r2SCAN run on GaN, Li–Li defect pair (Li_{Ga}–Liᵢ), charge -1, Cs symmetry, atom: the defect's Li with the shorter distance to its nearest N, with 4 N and 1 Li as neighbours (remark: further local modes may be missing) finished: highest single-atom vibrational wavenumber with all other atoms frozen = 721 cm⁻¹, Einstein-oscillator wavenumber ν̃_E for one atom vibrating along its second-stiffest axis in an otherwise rigid lattice = 379 cm⁻¹, single-atom vibrational frequency in the softest direction with all other atoms frozen = 297 cm⁻¹
r2SCAN+rVV10 run on atomic F adsorbed on bare Nb(110), coverage 0.81 per nm² finished: slab deformation energy = 0.10 eV, interaction energy between the deformed adsorbate and the deformed surface = -6.01 eV, change in nonlocal dispersion energy on adsorption = -0.08 eV, ΔZPVE upon adsorption = 0.05 eV, highest harmonic wavenumber of the adsorbate = 373 cm⁻¹
ωB97M-V//r2SCAN+rVV10 run on atomic O adsorbed on α-cristobalite SiO2(101) with 2.4 OSiMe3 and 2.4 OH per nm², coverage 0.61 per nm², reacted: CH3O (with CH3 from the surface, on Si) (remark: not checked against measurements; one of several forms of this termination; other products may be lower) finished: adsorption energy of the reacted state relative to the gas-phase molecule (negative if exothermic) = -5.60 eV
TASK on r2SCAN geometries run on 4H polytype of SiC (P6₃mc) with nitrogen substituted for 2.78% of its silicon atoms (1.3×10²¹ dopants per cm³), periodic supercell, dopant charge state q = 0, k site next to 4 C, undoped r2SCAN cell parameters, site point group Cs, SOC not included (remark: not checked against measurements; another form is close in energy, and other methods may prefer it) finished: calculated lowest unoccupied minus highest occupied band energy in the doped supercell over the k-point set = 0.501 eV
a collision-limit estimate on CCSD(T)//PBE0-D3(BJ) run on gas-phase reaction Ge(NMe2)(OH)3 → Ge(NMe2)(OH)2 + OH (remark: not checked against measurements) finished: log10 k∞ (s⁻¹), upper bound, 200 °C = -30.3, log10 k∞ (s⁻¹), upper bound, 300 °C = -21.9, log10 k∞ (s⁻¹), upper bound, 400 °C = -16.0
r2SCAN + one-dimensional multiphonon theory with HSE06 coupling run on monoclinic HfO₂ (space group P2₁/c), Ti-for-Hf substitution (TiHf), spin state with total moment 1 μB for defect charge -1 and 2 μB for defect charge -2 (remark: such values missed their lab check badly, and real capture can be far faster) finished: σn (direct multiphonon, 300 K, q = -1) = 4.6e-18 cm²
B2GP-PLYP-D3(BJ)//ωB97X-D3(BJ) run on gaseous NbO, name: niobium monoxide (remark: not checked against measurements; spin-contaminated) finished: EA (vertical) = 0.99 eV, adiabatic electron affinity (AEA) = 1.02 eV, vertical detachment energy of the anion = 1.02 eV
r2SCAN+rVV10 run on heterobilayer with HfSe₂ on top of polar CuInP₂Se₆, √3×√3 on 1×1, 30° twist, polar layer lattice-matched by strain, its polarization P directed away from HfSe₂, contact at its Cu-free surface (remark: not checked against measurements) finished: valence band maximum relative to the vacuum above (at Γ in the supercell's folded zone) = -5.914 eV, fraction of the VBM probability density in layer 1 from the bottom = 1 %, fraction of the VBM probability density in layer 2 from the bottom = 99 %, conduction band minimum relative to the vacuum above (at M in the supercell's folded zone) = -4.983 eV, proportion of the conduction-band-edge state localised in layer 1 from the bottom = 2 %, proportion of the conduction-band-edge state localised in layer 2 from the bottom = 98 %
transition-state theory on rev-vdW-DF2//r2SCAN+rVV10 (no better than guessing on published processes) run on Cu with native oxide, represented by Cu₂O(100) bearing 5.6 bridging OH/nm², compared to a-SiO₂ bearing 4.1 OH/nm², initial uptake of bis(cyclopentadienyl)dihydridomolybdenum with no inhibitor, partial pressure of the precursor: 10 Pa (remark: this method missed its lab check on sticking probabilities; first steps on ideal surfaces, not a film's selectivity; one patch of a glass that a learned potential made; the limits are for a further step that takes 1 s or no time; the slab has a lower form; this approach missed its lab check on selectivity; uptake on SiO2 may be too high; uptake on oxidised Cu may be too low) finished: lower-bound log₁₀ uptake-rate ratio, oxidised Cu/SiO₂, at 150 °C = -10.9, lower-bound log₁₀ uptake-rate ratio, oxidised Cu/SiO₂, at 250 °C = -8.9, lower-bound log₁₀ uptake-rate ratio, oxidised Cu/SiO₂, at 350 °C = -6.6, upper bound on log10(rox-Cu/r_SiO₂) at 150 °C = -7.9, upper bound on log10(rox-Cu/r_SiO₂) at 250 °C = -6.5, upper bound on log10(rox-Cu/r_SiO₂) at 350 °C = -5.5
r2SCAN run on an extra Mo atom in amorphous Ti35Al15N50, relaxed from the largest voids, mean over sites (remark: a learned potential made the glass) finished: Bader charge of Mo at the transition state of the easiest hop = 0.50 e, Bader volume of Mo at the transition state of the easiest hop = 17.9 Å3, magnetic moment of Mo at the saddle point of the lowest-barrier hop = 0.3 μB, minimum Mo–neighbour separation at the saddle point of the most facile hop = 2.07 Å
PBE0-D3(BJ)//ωB97X-D3(BJ) run on product complex for the gas-phase ligand-exchange reaction AlH(CH₃)₂ + SiCl₄ → AlH(CH₃)Cl + SiCl₃CH₃, calculated as a singlet (remark: not checked against measurements) finished: relative enthalpy at 298 K (vs. separated reactants) = -133.4 kJ mol⁻¹
r2SCAN+rVV10 run on one H₂S molecule on free-standing single-layer graphene with one O-substituted nanopore (six C atoms of one ring removed, 6 edge C → O), physisorbed finished: maximum atomic displacement in the sheet = 0.02 Å, total magnetic moment = 0.00 μB
B2GP-PLYP-D3(BJ)//ωB97X-D3(BJ) run on gas-phase ion-pair formation e⁻ + Ta(NEtMe)2 → Ta(NEtMe)⁻ + NEtMe⁺ (rearranged) + e⁻ (remark: not checked against measurements) finished: thermochemical threshold Eth(0 K) = 9.20 eV
scalar-relativistic r2SCAN run on pair of neutral Na and In atoms in vacuum, lowest-lying state found, measured from the free-atom dissociation limit (remark: not checked against measurements) finished: E_int at R = 0.5 Å = 1050.1 eV, E_int at R = 0.6 Å = 596.3 eV, E_int at R = 0.7 Å = 362.3 eV, E_int at R = 0.8 Å = 232.6 eV, E_int at R = 0.9 Å = 152.0 eV, E_int at R = 1 Å = 96.72 eV
PBE0-D3(BJ) on r2SCAN+rVV10 geometries run on non-crystalline silicon oxycarbide containing 9 atom % C but no H (simulation cell Si₄₂C₁₀O₆₄), one Kr atom, single-cell bottleneck in a ring containing 12 silicon, 1 carbon and 11 oxygen atoms, center-to-nearest-atom distance 2.78 Å in the pristine glass, closest approach 2.90 Å between Kr and O (remark: not checked against measurements; the glass is a bond-switching model) finished: overall permeation barrier along the optimal minimum-energy path (MEP) through the glass, referenced to the isolated gas species = 0.05 eV, overall diffusion barrier along the optimal minimum-energy path (MEP) through the glass, referenced to the lowest-energy site = 0.38 eV
r2SCAN run on B2 ScAl (space group Pm-3m) finished: a = 3.370 Å; vs experiment: a = 3.45 Å (CsCl type, 298 K)
HSE06 ΔSCF on r2SCAN+rVV10 geometries run on Si(100)(2×1) with 0.5 ML OH and 0.5 ML H paired on each dimer, with OH confined to one side of the row, Cl atom (bonded to B; one of 3 alike) of intact adsorbed BCl3, coverage = 0.85/nm2 (remark: its lab check passed, but had no case like this; at best metastable, as a reacted form is lower) finished: Cl 2p3/2 BE (vs. E_vac of the adsorbate-free surface, one-point calibration to experiment) = 203.53 eV
unimolecular rate theory on PBE0-D3(BJ) run on gaseous CH2CCHC(CH2)OH, 10 Pa mixed with 100 Pa of N₂ (remark: the same calculation in ωB97M-V missed its lab check on main-group rates; faster routes may be missing) finished: log10 k_uni (k_uni in s⁻¹, summed over all one-step decomposition channels) at 100 °C = -27.0, log10 k_uni (k_uni in s⁻¹, summed over all one-step decomposition channels) at 200 °C = -18.5, log10 k_uni (k_uni in s⁻¹, summed over all one-step decomposition channels) at 300 °C = -12.8, log10 k_uni (k_uni in s⁻¹, summed over all one-step decomposition channels) at 400 °C = -8.7, temperature at which the total single-step unimolecular decomposition rate constant reaches 0.01 s⁻¹ = 640 °C
r2SCAN + T-matrix and Boltzmann transport run on zinc-blende GeSi, interstitial N atom (Nᵢ), ordered structure, -1 charge state, defect concentration 1×10²⁰ cm⁻³, electron-phonon scattering neglected (remark: this method missed its lab check on dopants that give free carriers; the real, disordered material conducts heat much less well) finished: κ_lat at 300 K with defect-induced IFC changes alone (defect mass set to zero) = 53.6 W/mK
BEEF-vdW on rescaled rev-vdW-DF2 geometries run on outward diffusion of B at the Ru/Si-terminated CsCl-type RuSi(110) surface, 1.4 B atoms/nm², from the lowest-energy site at a depth of 2.15–4.3 Å to the lowest-energy site within 2.15 Å below the surface (remark: not checked against measurements) finished: overall energy barrier without zero-point correction = 2.24 eV
HISS run on O interstitial in amorphous In-Ga-Zn-O (In:Ga:Zn = 2:3:1), site hosting a peroxide anion at net defect charge 0, cation–O distances 1.94 Å (Ga) and 2.12 Å (In) for one atom, 2.00 Å (Ga) and 2.61 Å (In) for the other (remark: a learned potential made the glass; not checked against measurements, and a related check on crystals missed; one site in one model; includes a lasting rearrangement of the glass) finished: (0/2−) defect level below the bottom of the conduction band = 1.95 eV, (0/2−) defect level above the top of the valence band = 1.62 eV
harmonic transition-state theory on r2SCAN+rVV10//rev-vdW-DF2 run on the reaction N2* → 2 N* on Si-terminated PtSi(011) (axes b < a < c) (remark: the same calculation in rev-vdW-DF2 missed its lab check on barriers; the surface itself rearranges; a structure isn't fully relaxed; a lower minimum than the products' lies just after the saddle; a much lower path may exist) finished: log10 kb (s⁻¹ per site, unit coverages) at 300 °C = -3.3
r2SCAN run on low-density amorphous structure of InGaZnO₄ at 5.24 grams per cubic centimetre, 96 O atoms, non-defective cell, melt-quench realization 7 (remark: not checked against measurements; a learned potential made the glass) finished: site-averaged O 1s binding energy shift ΔEB without final-state effects for the 7 atoms with a first coordination shell of 2 Ga and 1 Zn, relative to the overall O average = 0.21 eV, O 1s XPS binding energy shift from the all-O average (initial-state approximation, mean of the 3 sites coordinated to 3 Ga) = 0.71 eV, site-averaged O 1s binding energy shift ΔEB without final-state effects for the 5 atoms with a first coordination shell of 1 Ga and 2 Zn, relative to the overall O average = -0.23 eV, site-averaged O 1s binding energy shift ΔEB without final-state effects for the 9 atoms with a first coordination shell of 2 In and 1 Ga, relative to the overall O average = -0.06 eV, initial-state O 1s core-level shift (CLS) averaged over the 9 sites bonded to 2 In, 1 Ga and 1 Zn and referenced to the mean binding energy of all O sites = 0.20 eV, site-averaged O 1s binding energy shift ΔEB without final-state effects for the 8 atoms with a first coordination shell of 2 In and 1 Zn, relative to the overall O average = -0.52 eV
PBEsol run on Ruddlesden-Popper Sr4Ti3O10, (001) film at +1% biaxial strain, space group Fmm2, the ideal Ruddlesden-Popper cell's axes a ≤ b (remark: the same calculation in PBEsol on the r2SCAN+rVV10 structure missed its lab check; its symmetry isn't settled) finished: optical dielectric constant ε_opt (E ∥ a) = 5.61, b-axis optical permittivity = 5.61, ε^∞_cc = 5.50
scalar-relativistic CCSD(T) run on pair of neutral Ge and Re atoms in vacuum, spin-polarized (unrestricted), lowest state found (remark: less sure, as one determinant describes the pair poorly; unlike r2SCAN's) finished: number of spin-up minus spin-down electrons with the atoms 1.3 Å apart = 1
HISS run on V_O near the a-Al₂O₃/a-In₃GaZn₂O₈ interface, 6.7 Å deep in the a-In₃GaZn₂O₈ layer measured from interface 2, bonded to 4 In (remark: one site in one model; shallow levels aren't counted; the defect moves or rebonds away from this site; a lower structure may be missing) finished: stable defect charge from VBM to CBM of amorphous In₃GaZn₂O₈ = 2 e
r2SCAN run on beta-Si3N4 (space group P63/m), Y on Si's site, net spin 2 μB at charge +1 and 1 μB at charge 0 (remark: it has rearranged away from the named sites; one charge would lose its carrier to a band; from an extrapolated curve; such values missed their lab check) finished: Franck–Condon shift dFC in charge state +1, from the geometry of charge state 0 = 0.55 eV, Huang–Rhys S of the final charge state +1 after a vertical transition at the geometry of charge state 0 = 9.1
B2GP-PLYP-D3(BJ)//ωB97X-D3(BJ) run on the gas-phase ion-pair formation e⁻ + ZrCl3(NHMe) → ZrCl2(NHMe)⁺ + Cl⁻ + e⁻ (remark: not checked against measurements) finished: thermochemical threshold Eth(0 K) = 8.42 eV
r2SCAN on r2SCAN+rVV10 geometries run on amorphous Si2N2O, reaction Si-N + H2O → Si-OH + H-N of one molecule with one Si-N bond, at one 1.79 Å bond picked for a low transition state, with the attacked Si bonded to 4 N, and the leaving N to 3 Si at angles of 93° and 156° to the bond (remark: the same calculation in r2SCAN+rVV10 missed its lab check on reaction energies; a learned potential made the glass) finished: reaction energy ΔE referenced to the isolated molecule and the bare glass, negative if favorable = -0.97 eV
PBEsol run on wurtzite-structure AlN with 33.3% of its cation sites occupied by La, (0001) film, 0% epitaxial strain, one Al₃₂La₁₆N₄₈ SQS supercell, single-domain state (remark: not checked against measurements) finished: piezoelectric coefficient e33 = 1.30 C/m², piezoelectric coefficient e31 = -0.87 C/m², piezoelectric coefficient e15 = -0.85 C/m², piezoelectric stress constant e31,f of a clamped thin film = -1.45 C/m²
ωB97M-V//ωB97X-D3(BJ) run on gas-phase dissociation Nb(NtBu) → Nb + NtBu (remark: not checked against measurements; unsure, as CCSD(T) disagrees) finished: D_0 = 5.04 eV
ωB97M-V//ωB97X-D3(BJ) run on abstraction reaction Al(C₂H₅)₃ + OH → Al(CH₃CH)(C₂H₅)₂ + H₂O in the gas phase finished: ΔH_rxn at 298 K = -103.8 kJ mol⁻¹, reaction Gibbs free energy (T = 100 °C, p = 1 bar) = -109.6 kJ mol⁻¹, reaction Gibbs free energy (T = 200 °C, p = 1 bar) = -111.3 kJ mol⁻¹, reaction Gibbs free energy (T = 300 °C, p = 1 bar) = -113.0 kJ mol⁻¹, reaction Gibbs free energy (T = 400 °C, p = 1 bar) = -114.7 kJ mol⁻¹